MgB2O4 [Ama2]; r²SCAN; E_f -2.71 eV per atom
SnPt2La2 [P4/mbm]; the RPA on formation and cohesion (on PBEsol's orbitals) (remark: from white Sn); RPA formation energy -1.07 eV per atom
Mo3O3Cl11 [P1]; r2SCAN+U+rVV10; E_f -1.07 eV per atom
Y2Tc3NiP4 [P-4m2]; HSE; theoretical band gap 0.00 eV